First-principles data

[transition-state theory on rev-vdW-DF2//r2SCAN+rVV10 (no better than guessing on published processes)] bare Mo(110) as against amorphous SiO2 with 4.1 × 10¹⁴ OH/cm², initial uptake of (ethylcyclopentadienyl)(pyrrolyl)ruthenium with no inhibitor, precursor pressure at the surface 10 Pa (remark: this method missed its lab check on sticking probabilities; first steps on ideal surfaces, not a film's selectivity; one patch of a glass that a learned potential made; the limits are for a further step that takes 1 s or no time; the slab has a lower form; this approach missed its lab check on selectivity; uptake on Mo(110) may be too high; uptake on SiO2 is rough): lower limit of log10 of the uptake rate on Mo(110) over that on SiO2 (150 °C) = 0.0, upper limit of log10 of the uptake rate on Mo(110) over that on SiO2 (150 °C) = 6.9